We ran r2SCAN+SOC on SnC5Si2 (I-4) and found that its mean electron effective mass is 0.55 m_e.